Computed values

[r2SCAN-D4/SMD//B3LYP-D4] aqueous cleavage of the Si-Si bond of SiH2(OH)-SiH2BH3⁻ (a cluster model of boron-doped silicon) by HF2⁻, 3 additional explicit H₂O, etchant at 1 mol L⁻¹, associative reaction path (remark: this method missed its lab check; no saddle was found, so a constrained structure stands in for it; continuum solvation is poor at so high a charge): Gibbs free energy of the first transition state (Si-F bond formation) relative to the separated reactants at 25 °C = 55.9 kJ/mol
[rev-vdW-DF2//r2SCAN+rVV10] wurtzite-structure (B4) CoO(0001) with 5.7 bridging OH per nm², standing in for the native oxide of cobalt, reaction [C2H3O2]* + MoCl5 → Cl* + [C2H3O2]MoCl4* at a full inhibitor layer of acetic acid (bound by AcOH + OH* → C2H3O2* + H2O; 5.7 per nm²), A = 1.40 nm² per cell (remark: not checked against measurements; from a constrained structure, not a true saddle; its electronic state is in doubt; this method nearly closes the oxide's gap): TS energy relative to separated reactants = 0.16 eV
[transition-state theory on HSE06-D3(BJ)//r2SCAN+rVV10] amorphous SiO2 slab with an areal density of 4.1 OH per nm², etch step (*O)3Si(OH) + H2O(g) → (*O)2Si(OH)2 + *OH (H2O breaking the Si-O back bond), one Si at the site coordinated before the step to O at 1.60, 1.63, 1.64 and 1.64 Å, 1.45 nm² simulation cell (remark: r2SCAN+rVV10 missed its lab check on barriers; a higher saddle may lie on the way; one patch of a glass that a learned potential made; one site of one small amorphous model; the surface is metastable, as it has a lower form): lg(r/s⁻¹) per free surface site at 25 °C, starting from the gas at a pressure of 1 Torr = -16.3, lg(r/s⁻¹) per free surface site at 250 °C, starting from the gas at a pressure of 1 Torr = -8.6, lg(r/s⁻¹) per free surface site at 600 °C, starting from the gas at a pressure of 1 Torr = -4.4, lg(k/s⁻¹) at 25 °C, reactant already adsorbed = -14.3, lg(k/s⁻¹) at 250 °C, reactant already adsorbed = -2.8, lg(k/s⁻¹) at 600 °C, reactant already adsorbed = 3.2
[RPBE on rescaled r2SCAN geometries] Mo2N (#141), freestanding nanowire (growth direction [110], diameter 0.55 nm), 12-atom Mo8N4 repeat unit, axial transport at 300 K (remark: not checked against measurements; partly reconstructed from the ideal cut; functionals differ widely on its moments; its moments gain little, and may vanish with more k-points; gapped, so only thermal carriers conduct and the value is very unsure): ballistic Landauer conductance = 0.256 G₀, ballistic conductance per unit area = 0.0820 ×10¹⁵ S/m², bulk-normalized ballistic conductance per area = 0.0908, (σ/τ)/(σ/τ)_bulk at equal constant τ = 0.0211
[HSE06 on r2SCAN geometries] extra lanthanum atom in fluorosilicate glass (SiOF) with F content of 7%, q = +1, cell-to-cell mean (remark: not checked against measurements; the glass is a bond-switching model; charge or spin leaves the guest in some cells; a lower path may be missing): Em (10 Å, from lowest-energy site) = 2.36 eV
[r2SCAN-D4//ωB97X-D3(BJ)] the gas-phase ion-pair formation e⁻ + MoO2Cl2(OH2) → MoO2Cl2⁻ + H2O⁺ + e⁻ (remark: not checked against measurements): thermodynamic threshold (T = 0 K) = 10.28 eV
[rev-vdW-DF2 on r2SCAN+rVV10 geometries] one Na atom on free-standing pristine monolayer 1T-ZrS2 (remark: the same calculation in r2SCAN+rVV10 missed its lab check; may not be converged): transition-state energy for penetration relative to the free atom = 1.99 eV
[DFT-LDA] Ruddlesden-Popper Ca2ZrO4, (001) film at +2% biaxial strain, space group Pbca, the ideal Ruddlesden-Popper cell's axes a ≤ b (remark: the same calculation in r2SCAN+rVV10 missed its lab check; r2SCAN+rVV10 missed a lab check of how strain shifts anatase's soft mode): frequency of the a-polarised soft phonon = 86 cm-1, soft-mode frequency along the b axis = 86 cm-1, frequency of the c-polarised soft phonon = 191 cm-1, Δε_soft/ε_ion along a = 0.11, soft-mode fraction of the ionic dielectric constant along b = 0.11, soft-mode fraction of the ionic dielectric constant along c = 0.22
[B2GP-PLYP-D3(BJ)//ωB97X-D3(BJ)] gas-phase dissociative ionization e⁻ + ZnEt(nBu) → Zn(nBu)⁺ + C2H5 + 2 e⁻ (remark: not checked against measurements): thermodynamic threshold (T = 0 K) = 9.52 eV
[r2SCAN+rVV10//rev-vdW-DF2] the reaction SiHN(C(CH3)(NCH3))(CH3)* → SiN(C(CH3)(NCH3))(CH3)* + H* on Co/Si-terminated CoSi(100) (remark: the same calculation in rev-vdW-DF2 missed its lab check; the slab's lower magnetic state isn't used; the top lies below the separated reactants or products): activation energy from the adsorbed reactant = 0.25 eV
[r2SCAN+rVV10] β-Si3N4(0001) with surface densities of 6.0 nm⁻² for NH2 and 6.0 nm⁻² for NH, band of the N-H stretch of weakly hydrogen-bonded NH bonded to two Si (3 modes per cell) at the reacting site before the step N-H* + Hf(OMe)4 → N-Hf(OMe)3* + MeOH, in-plane cell area of 1.5 nm² (remark: such values missed their lab check in r2SCAN+rVV10): harmonic band position averaged over modes with intensities as weights = 3394 cm-1, harmonic frequency of the deuterated isotopologue (D replacing H) = 2479 cm-1
[PBEsol ΔSCF on r2SCAN+rVV10 geometries] hydroxylated (111) surface of bixbyite-type In2O3 with a bridging OH coverage of 3.4 nm⁻², C atom (in C2H5S; bonded to 2 H, C and S) of the adsorbed product of the step OH* + EtSH → SEt* + H2O, adsorbed at an areal density of 0.56/nm² (remark: not checked against measurements; the product may have lower forms): core-level C 1s binding-energy shift (relative to C bonded to 2 H, C and S in gaseous EtSH) = -1.95 eV
[HSE06 hybrid DFT] wurtzite GaN (P63mc), F on N's site next to F on N's site, in its lowest form at each charge (remark: not checked against measurements): ΔEf (q = 0) at a hydrostatic volume change ΔV/V0 = -1.5% = 172 meV, ΔEf (q = 0) at a hydrostatic volume change ΔV/V0 = +1.5% = -181 meV, change in defect formation energy at -2% biaxial strain in the (001) plane for charge state 0 = 384 meV, change in defect formation energy at +2% biaxial strain in the (001) plane for charge state 0 = -477 meV, change in defect formation energy at -1% strain under uniaxial stress along [100] for charge state 0, most favorable orientation = 8 meV, change in defect formation energy at +1% strain under uniaxial stress along [100] for charge state 0, most favorable orientation = -136 meV
[HISS] 4H-SiC (P63mc), F on C's site, on the quasi-cubic site of C, net spin 0 μB at charge +3 and 1 μB at charge +2, in a metastable form at charge +3 (remark: one charge is never the lowest (negative U); such values missed their lab check): E_rel (q = +3, from the q = +2 geometry) = 0.86 eV, Huang–Rhys factor S for relaxation in charge state +3 from the geometry of charge state +2 = 25, effective phonon frequency ħΩ for charge state +3 in the +3/+2 configuration coordinate diagram = 32 meV, E_rel (q = +2, from the q = +3 geometry) = 0.42 eV, Huang–Rhys factor S for relaxation in charge state +2 from the geometry of charge state +3 = 11, effective phonon frequency ħΩ for charge state +2 in the +3/+2 configuration coordinate diagram = 32 meV
[CCSD(T)//ωB97X-D3(BJ)] unimolecular decomposition of PH2I(g) to PH2(g) and I(g) (remark: not checked against measurements): BDE at 0 K = 2.06 eV
[HSE06 ΔSCF on r2SCAN+rVV10 geometries] bare rutile TiO2(110), surface Ti atom (bonded to 5 O, and to N of the adsorbate; 1.0 Å below the adsorbate-free surface's top heavy atom) beside the adsorbed product of the step Hf(NMe2)4 → Hf(NMe2)3* + NMe2*, coverage 0.87 per nm² (remark: its lab check passed, but had no case like this; its calibration, in a metal, may not carry over; the product may have lower forms; less sure, as electrons probably drifted into a level that the hole pulls down; less sure for a transition metal in a compound): Ti 2p3/2 binding energy (referenced to the vacuum level of the adsorbate-free surface, calibrated to one measured line) = 463.49 eV
[ωB97X-D3(BJ)] gaseous Mo(PhEt)(CO)3⁻, doublet, anion of: tricarbonyl(ethylbenzene)molybdenum: shortest centre–ligand Mo–C bond distance = 1.938 Å, longest Mo(center)–C(ligand) distance = 2.728 Å, minimum C-Mo-C angle = 85 degrees, largest ∠C–Mo–C = 90 degrees, smallest C-Mo-PhEt angle = 120 degrees, largest C-Mo-PhEt angle = 130 degrees
[r2SCAN meta-GGA] chlorine on Al sites in the Al3Sc(111) / Ta-terminated WC-type TaN(0001) coincidence interface, areal solute density 1/0.87 nm⁻², commensurate 1:4 surface cells, θ = 0°, ε(TaN) = -1.6%, -1.6% (remark: not checked against measurements; an idealized interface, with no sites tried inside the TaN): energy change on moving the solute from a substitutional site in bulk Al3Sc to the most stable segregation site = -0.42 eV
[RPBE//rev-vdW-DF2] reaction Rh(C2H4)2(acac)(g) + 1/2 CH3CH2OH(g) → Rh(s) + 3/2 CH2CO(g) + 2 C2H4(g) + C2H2(g) + CO(g) + 5/2 H2(g), acac: acetylacetonate (remark: this method missed its lab check, putting depositions too far uphill): electronic energy change of the reaction, ΔE = 5.79 eV, reaction free energy at 200 °C with each gas at 1 bar = 0.24 eV, reaction free energy at 300 °C with each gas at 1 bar = -0.72 eV, reaction free energy at 400 °C with each gas at 1 bar = -1.69 eV
[r2SCAN+rVV10] isolated slab with 6 metal-atom layers built from bulk P42/nmc Hf0.5Zr0.5O2 in the (110) orientation, hkl relative to a 3.6 Å × 3.6 Å × 5.2 Å cell, alternating Hf and Zr cation planes, each surface covered with 2 H2O per 26 Å² cell (remark: the same calculation in HSE06 missed its lab check; it may have no barrier to the lower form; sensitive to the arrangement of H; only metastable; the k-mesh can miss a band edge): mean bulk-based ionization potential (IP) of the top and bottom surfaces = 6.04 eV
[DD-r2SCAN] α-Al2O3, nearest-neighbor H_i–Mg_Al pair, most stable geometry for each charge state (remark: the pair may not be bound; not checked against measurements): lowest principal value of the force dipole tensor at defect charge q = -2, Fermi level at the top of the valence band (positive when it dilates the crystal) = -3.1 eV, median eigenvalue of Pij for q = -2 and EF = Ev (positive = lattice expansion) = 27.4 eV, largest eigenvalue of the defect force-dipole tensor at charge -2, with the Fermi level at the valence band edge (positive when the defect expands the lattice) = 31.4 eV
[r2SCAN meta-GGA] amorphous In-Zn oxide (In:Zn = 1:3), In atom (bonded to 6 O; 2.98 Å from the defect) at interstitial H (charge -1; as a hydroxyl; nearest metals Zn at 2.2 Å, In at 2.4 Å, Zn at 2.5 Å, In at 2.6 Å and Zn at 2.6 Å) (remark: not checked against measurements; a learned potential made the glass; it may ionize in a larger cell; metals trap two of the electrons, and in HSE06 such forms are almost never as stable as charge +1; includes a lasting rearrangement of the glass; without the cell's charged background, about 0.2 eV higher per unit of positive charge; with the core hole its sign may differ): initial-state indium 1s core-electron binding energy minus its mean value in the film without defects = -0.30 eV, initial-state ΔBE(In 1s) vs. the same atom without the defect = -0.08 eV
[scalar-relativistic LDA] an isolated pair of neutral Re and Au atoms, lowest electronic state found, relative to the separate atoms (remark: not checked against measurements): V(r = 0.45 Å) = 7763.0 eV, V(r = 0.5 Å) = 5423.0 eV, V(r = 0.6 Å) = 2765.9 eV, V(r = 0.7 Å) = 1525.0 eV, V(r = 0.8 Å) = 876.8 eV, V(r = 0.9 Å) = 519.2 eV
[optB88-vdW//rev-vdW-DF2] the reaction CH3CHC* → CH2CHC* + H* on Ni-terminated δ-Ni2Si(100) (axes b < a < c) (remark: not checked against measurements): ΔrE for separately adsorbed species = 0.34 eV